compound; system; method; remark; lower limit of the log₁₀ uptake-rate ratio, Ru(0001) to fluorinated Al2O3, at 150 °C; lower limit of the log₁₀ uptake-rate ratio, Ru(0001) to fluorinated Al2O3, at 250 °C; lower limit of the log₁₀ uptake-rate ratio, Ru(0001) to fluorinated Al2O3, at 350 °C; upper bound on log10 of the ratio of the uptake rate on Ru(0001) to that on fluorinated Al2O3 at 150 °C; upper bound on log10 of the ratio of the uptake rate on Ru(0001) to that on fluorinated Al2O3 at 250 °C; upper bound on log10 of the ratio of the uptake rate on Ru(0001) to that on fluorinated Al2O3 at 350 °C
bare Ru(0001) vs. amorphous Al2O3 at an F density of 7.2 nm⁻²; initial uptake of bis(cyclopentadienyl)ruthenium with no inhibitor, 10 Pa precursor partial pressure; transition-state theory on optB88-vdW//r2SCAN+rVV10 (no better than guessing on published processes); "r2SCAN+rVV10 missed its lab check on sticking probabilities; first steps on ideal surfaces, not a film's selectivity; one patch of a glass that a learned potential made; the limits are for a further step that takes 1 s or no time; the slab has a lower form; this approach missed its lab check on selectivity; uptake on Ru(0001) may be too high; uptake on fluorinated Al2O3 may be too low"; 28.9; 24.3; 21.0; 37.1; 33.2; 30.6